DFT results

[GGA-PBEsol] barium molybdenum sulfide (BaMoS3) in P63/mmc, (10-10) slab, 17.3 Å thick layer: vacuum work function = 3.70 eV
[GGA-PBEsol] Fe3Co intermetallic in Cmmm, (010) slab, 4.0 Å thick layer: vacuum work function = 3.85 eV
[GGA-PBE] FeSi-type chromium monosilicide, (001) slab, 6.8 Å thick layer (remark: doubtful): vacuum work function = 4.38 eV; vs expt.: CrSi (P213): work function 3.47 eV (298 K)
[rev-vdW-DF2] ruthenium iron bromide (RuFeBr6) in R3, two-dimensional (2D) nanosheet, layer count 1 (remark: doubtful): vacuum work function = 5.99 eV
[r²SCAN] CHf2N2Zr in P-3m1, (10-10) slab, 5.6 Å thick layer: vacuum work function = 3.92 eV
[GGA-PBE] fcc iridium, (110) slab, 6.8 Å thick layer: vacuum work function = 4.73 eV; vs expt.: work function 5.42 eV (fcc, single crystal, (110) face, field emission retarding potential)
[r²SCAN] C49 hafnium disilicide, (001) slab, 3.6 Å thick layer: vacuum work function = 4.35 eV; vs expt.: HfSi2 (Cmcm): work function 4.51 eV (298 K)
[r²SCAN] TaAsP in C2/m, (100) surface, 8.0 Å film: vacuum work function = 5.01 eV
[optB86b-vdW] Ta3Ge4Si2 in C2, (001) surface, 6.7 Å film: vacuum work function = 4.46 eV
[GGA-PBE] hexagonal nickel(II) selenide in P63/mmc, (10-10) slab, 9.4 Å thick layer: vacuum work function = 4.98 eV
[GGA-PBEsol] yttrium monochloride in R-3m, two-dimensional (2D) nanosheet, 2-layer stack: vacuum work function = 4.82 eV
[GGA-PBE] Ni2CuAl3 intermetallic in Cmmm, (010) slab, 6.1 Å thick layer: vacuum work function = 4.53 eV
[r²SCAN] L10 PdPt in P4/mmm, (110) slab, 9.7 Å thick layer: vacuum work function = 5.37 eV
[DFT-LDA] MnCo2 intermetallic in P-3m1, (0001) slab, 17.9 Å thick layer (remark: doubtful): vacuum work function = 5.24 eV
[GGA-PBEsol] rock salt yttrium mononitride, (110) slab, 8.6 Å thick layer: vacuum work function = 2.65 eV
[GGA-PBEsol] inverse Heusler Mn2RuSi, (110) slab, 8.1 Å thick layer (remark: doubtful): vacuum work function = 4.76 eV
[GGA-PBE] hafnium titanium nitride (HfTiN) in Pmn21, (010) slab, 10.3 Å thick layer: vacuum work function = 3.67 eV
[GGA-PBEsol] hcp copper, (0001) slab, 10.3 Å thick layer: vacuum work function = 4.92 eV; vs expt.: Cu (Fm-3m): work function 4.7 eV (photoelectric)
[DFT-LDA] AlTaTe4 in P2/m, sheet, 2 layers: vacuum work function = 5.25 eV
[GGA-PBEsol] MoSi2, (001) film, about 8 Å thick, with Ge for the outermost Si: vacuum work function = 4.46 eV
[GGA-PBE] hexagonal WSi2 in P6422, (0001) surface, 8.9 Å film: vacuum work function = 4.33 eV; vs expt.: WSi2 (I4/mmm): work function 4.62 eV
[GGA-PBE] HfSTe in P3m1, two-dimensional (2D) nanosheet, 2-layer stack (remark: doubtful): vacuum work function = 4.91 eV
[SCAN] titanium monosilicide, (010) slab, thickness of about 12 Å, with substitution of the outermost Ti by Ta: vacuum work function = 3.88 eV
[DFT-LDA] Ta2NbC3 in Immm, (001) surface, 19.0 Å film: vacuum work function = 4.50 eV